According to r2SCAN, an O atom (bonded to 1 In and 2 Ga; 2.66 Å from the defect) at an O vacancy holding one H (charge +1; as H on metal; the missing O was bonded to 3 In and 1 Ga; nearest metals In at 2.3 Å, In at 2.4 Å, Ga at 2.4 Å, In at 2.5 Å and Ga at 2.8 Å) in amorphous In-Ga-Zn oxide (In:Ga:Zn = 2:3:1) (remark: not checked against measurements; a learned potential made the glass; without the cell's charged background, about 0.2 eV higher per unit of positive charge; with the core hole its sign may differ) has an initial-state ΔBE(O 1s) vs. the O mean in the defect-free film of -0.27 eV and an initial-state contribution to the O 1s binding energy shift, referenced to the same atom with no defect present of 0.00 eV.